Within DFT-HSE06, C incorporated on the O sublattice (C_O) in ZnO (charge state 0, 2 unpaired spins) (remark: from a small supercell, whose images affect the defect strongly) is found to have a distance from C to Zn (the 2 nearest Zn) of 2.02 Å, a stretching force constant between C and Zn (the 2 nearest Zn) of 4.6 eV/Å², a distance from C to Zn (the 3rd nearest Zn) of 2.04 Å, a stretching force constant between C and Zn (the 3rd nearest Zn) of 4.1 eV/Å², a distance from C to Zn (the 4th nearest Zn) of 2.04 Å and a stretching force constant between C and Zn (the 4th nearest Zn) of 3.6 eV/Å².